Computed values

The Co vacancy (VCo) in CoSi in P213, No. 198 was studied in r2SCAN (remark: not checked against measurements), where its migration volume equals 5.8 Å³, its Vineyard attempt frequency equals 28 THz and its magnitude of the saddle's imaginary frequency equals 4.5 THz. Within ωB97X-D3(BJ), gaseous GaOCl⁻ (doublet, anion of: chlorooxogallium) is found to have a Hirshfeld charge on the Ga atom of 0.08 e, a Hirshfeld charge on the O atom of -0.65 e, a Hirshfeld charge on the Cl atom of -0.43 e, a Hirshfeld spin population on the Ga atom of 0.57, a Hirshfeld spin population on the O atom of 0.30 and a Hirshfeld spin population on the Cl atom of 0.13. P in place of one Cu atom in the top plane of the Cu(100) surface was studied in rev-vdW-DF2 (remark: this method missed its lab check on pure metals), where its substitution energy (P taken from gaseous PH3 minus 3/2 H2, Cu returned to solid Cu) equals -0.92 eV and its segregation energy (from the like site 5.4 Å deep, negative if this site is favored) equals -0.70 eV. Within rev-vdW-DF2//r²SCAN+rVV10, MoCl5 adsorbed on dried amorphous SiO2, with strained, exposed Si and 1.4 free OH per nm² (coverage 0.69 per nm², reacted: split into MoCl4 (on O) and Cl (on Si), 1 Mo-Cl bond opened) (remark: the same calculation in r2SCAN+rVV10 missed its lab check; one small patch, and a learned potential made the glass; the surface is metastable, as it has a lower form; other products may be lower) is found to have a reactive adsorption energy from the gas (negative if exothermic) of -2.72 eV. Within RPBE//rev-vdW-DF2, the reaction Hf(CH3NCH2)(N(CH3)2)3* → Hf(N(CH3)2)3* + CH3NCH2* on Hf/N-terminated HfN(100) (remark: the program warned about an electronic state; no saddle, as the path falls straight to the products) is found to have an energy of the proposed path's top above the adsorbed reactant of 1.24 eV. the gas-phase dissociative electron attachment e⁻ + MnH(CO)3 → MnH(CO)2⁻ + CO was studied in B2GP-PLYP-D3(BJ)//ωB97X-D3(BJ) (remark: not checked against measurements; a ground state's spin is unsure; spin-contaminated), where its thermochemical threshold energy at 0 K equals 0.14 eV. The band of the antisymmetric Mo-O stretch of O bonded to Mo and Ru (one mode per cell) at the reacting site after the step MoO2Cl2 → MoO2Cl* + Cl* on adsorbate-free Ru(0001) (lateral cell size 1.0 nm²) was studied in rev-vdW-DF2 (remark: such values missed their lab check in r2SCAN+rVV10; the product may have lower forms), where its harmonic wavenumber equals 736 cm-1. Within r²SCAN-D4//PBE0-D3(BJ), the gas-phase reaction Ir(iPr-amd)3 + H2O → Ir(OH)(iPr-amd)2 + HiPr-amd (iPr-amd: N,N'-diisopropylacetamidinato) (remark: not checked against measurements; the saddle lies below the separated products; the barrier from the reactants' complex may be much higher) is found to have an activation enthalpy at 298 K (one step, from separated reactants) of 74.7 kJ/mol. Within r²SCAN with HSE06 band edges, Si at an interstitial site (Si_i) in ordered PbZr0.5Ti0.5O3 in R3m, No. 160 (remark: a lower state may be missing; such peaks were too low in GaN) is found to have an emission peak if radiative (hole capture at charge +2) of 1.01 eV. Within LAK on r²SCAN geometries, an In atom (bonded to 5 O; 3.52 Å from the defect) at an O vacancy holding one H (charge +1; as H on metal; the missing O was bonded to 2 In and 2 Ga; nearest metals Ga at 2.1 Å, In at 2.2 Å, In at 2.2 Å, Ga at 2.4 Å and In at 3.5 Å) in a-In–Ga–Zn–O with cation ratio In:Ga:Zn = 3:2:1 (remark: such values missed their lab check, which had only other elements; a learned potential made the glass) is found to have a quadrupole coupling C_Q of ¹¹⁵In of 282 MHz. the isolated neutral Be–Ne diatomic system (lowest potential curve found, separated-atom asymptote set to zero) was studied in scalar-relativistic Hartree-Fock (remark: not checked against measurements), where its interaction energy (0.25 Å apart) equals 638.6 eV, its interaction energy (0.3 Å apart) equals 439.8 eV, its interaction energy (0.35 Å apart) equals 322.5 eV, its interaction energy (0.4 Å apart) equals 249.1 eV, its interaction energy (0.45 Å apart) equals 193.3 eV and its interaction energy (0.5 Å apart) equals 147.0 eV. Cr on In's site in bixbyite In2O3 in Ia-3 (charge +1, spin 1, on the In site with 6 O at a mean 2.19 Å, about C2 symmetry, nucleus: In with 6 O at 2.11 to 2.26 Å, 3.83 Å from the atom with the most spin, mean of 2 alike) was studied in HSE06 (remark: the isotropic part lacks core polarization), where its isotropic ¹¹⁵In hyperfine coupling a equals 14.7 MHz and its axial ¹¹⁵In hyperfine coupling b (A∥ = a + 2b) equals -0.52 MHz. Within r2SCAN, an O atom (bonded to 1 In, 1 Ga and 1 Zn; 3.69 Å from the defect) at interstitial H (charge -1; as a hydroxyl; nearest metals Zn at 2.4 Å, Ga at 2.4 Å, Zn at 2.5 Å, In at 2.7 Å and In at 2.8 Å) in InGaZnO4 in the amorphous state (remark: such values missed their lab check; a learned potential made the glass; metals trap two of the electrons, and in HSE06 such forms are almost never as stable as charge +1) is found to have a quadrupole coupling C_Q of ¹⁷O of 4.92 MHz and a field-gradient asymmetry η of 0.62. Within transition-state theory on rev-vdW-DF2//r²SCAN+rVV10, the reaction toluidine → C7H8N* + H* (by C-H scission, with the H going to the surface's N; toluidine = p-toluidine) on clean (100)-oriented TiN surface (supercell area 1.16 nm², p_gas = 10 Pa) (remark: this method missed its lab check on sticking probabilities; the product can fall back, so it assumes a further step that takes 1 s; with estimated vibrations) is found to have a log10 of the net rate per site in s⁻¹, ignoring competing reactions (150 °C) of -12.2, a log10 of the net rate per site in s⁻¹, ignoring competing reactions (250 °C) of -12.2, a log10 of the net rate per site in s⁻¹, ignoring competing reactions (350 °C) of -12.5 and a log10 of the net rate per site in s⁻¹, ignoring competing reactions (450 °C) of -12.7. CsCl-type YAg (geometry optimized at the r²SCAN level) was studied in HSE06, where its ballistic conductance per area (across the (001) plane) equals 0.540 ×10¹⁵ S/m², its ballistic conductance per area (across the (110) plane) equals 0.600 ×10¹⁵ S/m² and its ballistic conductance per area (across the (111) plane) equals 0.617 ×10¹⁵ S/m². H at an interstitial site (H_i) in β-Si3N4 in P63/m, No. 176 (charge 0, spin 1/2, about C3h symmetry, nucleus: H with 3 N at 2.43 to 2.44 Å and 3 Si at 2.68 to 2.69 Å, part of the defect and with the most spin) was studied in PBEsol on HSE06 geometries (remark: this charge is never the stable one), where its isotropic ¹H hyperfine coupling a equals 1251 MHz, its axial ¹H hyperfine coupling b (A∥ = a + 2b) equals 1.02 MHz and its net spin on the atom (in its Voronoi cell) equals 0.765 electrons.